crystal	symmetry	system	theory	remark	result
ordered Hf0.5Zr0.5O2	Pc	Si–H defect pair (Si_Hf–H_i), polar orthorhombic phase, Hf and Zr in alternate (001) planes, charge +1, atom: O with 1 H at 0.98 Å, 1 Si at 1.81 Å, 1 Zr at 2.58 Å and 1 Hf at 2.64 Å, 1.0 Å from the defect	DFT (r2SCAN)	-	ground-state q_Bader(O) -1.48 e; change in O Bader charge relative to the perfect crystal -0.16 e
amorphous Si3N4 with 4.3 NH2 and 4.3 NH per nm²	-	1,3-diisopropylimidazol-2-ylidene adsorbed, 2.33 nm² cell, gas at 10 Pa	transition-state theory on ωB97M-V//r2SCAN+rVV10	not checked against measurements; one patch of a glass that a learned potential made; the slab has a lower form	log10 θeq of the intact molecule at 250 °C, neglecting reactions -3.2
the reaction CH3C(CH3)N* → CH3C(CH2)N* + H* on Ni(111)	-	-	rev-vdW-DF2	this method missed its lab check	ETS − EIS, with the adsorbed reactant as initial state 0.82 eV
the reaction SiCl2F* → SiClF* + Cl* on Si-terminated TaSi2(10-12)	-	-	r2SCAN+rVV10//rev-vdW-DF2	not checked against measurements	reaction energy relative to isolated adsorbed species, without coadsorbate interactions -0.24 eV
4H-silicon carbide	-	Er-on-Si substitution (Er_Si), 4H structure, k site of the Si sublattice, defect charge -1, 1e20 defects per cm³, phonon-carrier scattering excluded, isotropic average	HSE06 (partly with r2SCAN force constants) + T-matrix and Boltzmann transport	the same calculation in r2SCAN missed its lab check on dopants that give free carriers; the defect's scattering is probably a little low; from a small supercell, whose images affect the defect strongly	LTC at 300 K with the defect modelled solely by changes in interatomic force constants 215 W/(m K)
amorphous SiO2 with 4.1 Si-CH3 per nm²	-	band of the rock of CH3 bonded to Si (mixed with the motion of the slab's own bonds; the higher in wavenumber of 2 such; 11 modes per cell), 1.5 nm² per periodic cell	DFT (PBEsol)	not checked against measurements; one small patch, and a learned potential made the glass; less sure, as it couples to atoms that were held; rough, from few k-points	IR intensity per cell summed over both in-plane directions 1500 km/mol
gas-phase dissociation Ge(SMe)4⁻ → Ge(SMe)3⁻ + SMe	-	-	ωB97M-V//ωB97X-D3(BJ)	not checked against measurements	0 K dissociation energy 1.00 eV
isolated system of one neutral scandium atom and one neutral cobalt atom	-	energies in the center-of-mass system, collision at zero impact parameter, lowest state found	scalar-relativistic ωB97M-V	not checked against measurements	r_min at 1000 eV 0.507 Å; r_min at 3000 eV 0.3404 Å
amorphous InZnO_x (In/Zn = 1/1)	-	In atom (bonded to 5 O; 2.68 Å from the defect) at interstitial H (charge -1; as a hydroxyl; nearest metals Zn at 2.5 Å, In at 2.6 Å, In at 2.7 Å, Zn at 2.8 Å and In at 2.8 Å)	DFT (r2SCAN)	such values missed their lab check, which had only other elements; a learned potential made the glass; it may ionize in a larger cell; metals trap two of the electrons, and in HSE06 such forms are almost never as stable as charge +1; includes a lasting rearrangement of the glass	¹¹⁵In NMR quadrupolar coupling parameter C_Q 137 MHz; EFG asymmetry parameter η 0.56
isolated system of one neutral osmium atom and one neutral platinum atom	-	energies in the center-of-mass system, collision at zero impact parameter, lowest state found	scalar-relativistic r2SCAN	not checked against measurements; lacks spin-orbit coupling, which matters here	r_min at 1 eV 1.816 Å; r_min at 3 eV 1.760 Å; r_min at 10 eV 1.636 Å; r_min at 30 eV 1.457 Å; r_min at 100 eV 1.227 Å; r_min at 300 eV 1.007 Å
Ir_3/graphene	-	most stable isomer not lying flat on the surface	r2SCAN+rVV10	-	shortest intracluster Ir–Ir distance 2.32 Å; min. distance to a surface carbon atom 2.32 Å; net atomic charge summed over the cluster, Bader method 0.14 e; Hirshfeld net spin population N↑ − N↓ of the cluster 2.8 μ_B; metal–support adhesion energy of the whole cluster, with the free cluster held in its adsorbed shape (positive if bound) 2.07 eV
amorphous InGaZnO4	-	Zn atom (bonded to 5 O; 2.60 Å from the defect) at interstitial H (charge +1; as a hydroxyl; nearest metals Ga at 2.3 Å, Ga at 2.4 Å, Zn at 2.6 Å, Zn at 2.6 Å and Ga at 2.9 Å)	LAK on r2SCAN geometries	such values missed their lab check; a learned potential made the glass	electric quadrupole interaction constant C_Q(⁶⁷Zn) -29.9 MHz
fluorinated hexagonal wurtzite (P6_3mc) ZnO(10-10) with 11.9 F/nm²	-	reaction Zn* + F* + HBr(g) → ZnBr* + HF(g) at a top Zn atom (originally bonded to 4 F and 1 O), 1.34 nm² slab cell	r2SCAN+rVV10	not checked against measurements; the surface is metastable, as it has a lower form	reaction energy of the ligand's uptake -0.77 eV
gas-phase dissociative electron attachment e⁻ + IrCp(NCMe) → Ir(NCMe)⁻ (as loosely held pieces) + Cp	-	NCMe: acetonitrile	PBE0-D3(BJ)//ωB97X-D3(BJ)	not checked against measurements	minimum energy thermochemically required for the reaction at 0 K 2.83 eV
neutral H loss channel in DEA to gaseous NH2F leaving NHF⁻ as a loosely bound complex	-	-	r2SCAN-D4//ωB97X-D3(BJ)	not checked against measurements	minimum energy thermochemically required for the reaction at 0 K 2.46 eV
clean (110) surface of NiAl	-	surface Al atom (bonded to 6 Ni and 4 Al, and to B of the adsorbate; level with the adsorbate-free surface's top heavy atom; one of 2 alike) beside reacted B2H6 (split into B2H5 (on Al and Ni) and H (on Ni)), θ = 1.08 nm⁻²	r2SCAN ΔSCF on r2SCAN+rVV10 geometries	its lab check passed, but had no case like this; other products may be lower	aluminum 2p3/2 core-electron binding energy shift (ΔCEBE) from the same level in the substrate 0.27 eV; Al 2p3/2 initial-state shift vs. the substrate line 0.42 eV; core-hole screening contribution to the Al 2p3/2 BE shift relative to the substrate signal -0.15 eV
N-Ga2Al dangling bond near the polar Al0.25Ga0.75N/Si3N4 interfaces	-	interface 2 (Si3N4 on N-polar Al0.25Ga0.75N(000-1)), 1.0 Å into the Al0.25Ga0.75N	hybrid DFT (HSE06)	one site in one model; the defect moves or rebonds away from this site	total spin magnetisation in charge state -1 0.00 μ_B; nearest-neighbor distance of the N atom, to Si, charge state -1 1.866 Å; IAO partial charge on N (charge state -1) -0.94 e
low-k organosilicate glass (SiCOH) with a 1:1 CH3:Si ratio (Si22C22O33H66 supercell)	-	reaction Si-CH3 + HF → Si-F + CH4 of one molecule with one Si-CH3 bond, one site picked for a low-lying TS, d(Si–C) = 1.85 Å, attacked Si bound to 2 O + 2 C, leaving C to 3 H + 1 Si, ∠Si–C–X = 111°, 111°, 113°	transition-state theory on r2SCAN+rVV10	not checked against measurements; the glass is a bond-switching model; may be several orders of magnitude too high; no tunnelling or back reaction	log₁₀ k (k in s⁻¹, from the reactant complex, 25 °C) -16.1; log10 of the rate in s⁻¹, normalized per bond, at the equilibrium gas loading for 1 bar and 25 °C -16.1
amorphous multicomponent oxide with In, Ga and Zn cations in a mole ratio of 4:2:3	-	In atom (with a share of the trapped electrons; neighbours O at 2.08, 2.13 and 2.17 Å; nearest metal In at 2.84 Å; 1.72 Å from the defect) at an O vacancy (charge 0; the missing O was bonded to 2 In and 2 Zn; nearest metals In at 1.7 Å, In at 2.2 Å, Zn at 2.2 Å, Zn at 2.6 Å and In at 3.4 Å)	LAK ΔSCF on r2SCAN geometries	not checked against measurements; a learned potential made the glass	indium 3d core-level binding energy minus its mean value in the film without defects -0.32 eV
HNMe2 adsorbed on bare θ-TaN(0001), ending in Ta	-	1.12 intact molecules per nm²	rev-vdW-DF2	the same calculation in r2SCAN+rVV10 missed its lab check; the surface is metastable, as it has a lower form	electronic adsorption energy ΔE_ads, exothermic negative -1.36 eV
an O vacancy in amorphous In-Zn oxide (In:Zn = 5:1)	-	174-atom sample no. 3	DD-PBE0 + transition-state theory with r2SCAN prefactors	a learned potential made the glass; not checked against measurements; corrected for the glass's own relaxation	activation energy of diffusion for the defect in the +2 charge state, 100–400 °C 1.38 eV; log10 of the frequency factor D0 for diffusion in cm²/s, charge +2, 100–400 °C -0.4
SiH3Br* → SiH3* + Br* on the Si-terminated (10-11) surface of hexagonal MoSi2	-	-	rev-vdW-DF2	this method missed its lab check; the saddle is mainly another motion than the bond's breaking; further bonds break past the saddle	ETS − EIS, with the adsorbed reactant as initial state 0.21 eV; Ea,app (from the gas-phase reactant) -0.19 eV
2H-aluminum nitride	-	Zn–vacancy defect pair (Zn_Al–V_N), defect charge of 0	DFT (r2SCAN)	the vacancy's electrons may be shared out unevenly	average Bader charge of 2 Al atoms 2.4 Å from the defect center (lower-valued of 2 types at that distance) 1.94 e; Al QTAIM charge (single atom, 2.4 Å from the defect centre, higher-valued of 2 site types there) 2.08 e; N Bader charge (mean of 3 atoms, 2.5 Å from defect centre) -2.23 e; N Bader charge (one atom, 2.9 Å from the defect center) -2.41 e; Al Bader charge (one atom, 2.9 Å from the defect center) 2.41 e; N Bader charge (mean of 2 atoms, 3.2 Å from defect centre) -2.42 e
gas-phase dissociative electron attachment e⁻ + InCl2(NHtBu) → InCl2 + NHtBu⁻	-	-	B2GP-PLYP-D3(BJ)//ωB97X-D3(BJ)	not checked against measurements	minimum energy thermochemically required for the reaction at 0 K 2.04 eV